amorphous InGaZnO4 (cooled at 270 K/ps), O atom (bonded to 1 In, 1 Ga and 2 Zn; 3.70 Å from the defect) at an O vacancy (charge +2; the missing O was bonded to 1 In and 2 Zn; nearest metals Zn at 2.6 Å, Zn at 2.7 Å, In at 3.1 Å, Zn at 3.5 Å and Ga at 3.6 Å)
functional: r2SCAN
remark: not checked against measurements; a learned potential made the glass; includes a lasting rearrangement of the glass; without the cell's charged background, about 0.2 eV higher per unit of positive charge; with the core hole its sign may differ
O 1s binding energy shift in the initial-state approximation, relative to the O mean in the pristine film: 0.10 eV
initial-state ΔBE(O 1s) vs. the same atom without the defect: 0.00 eV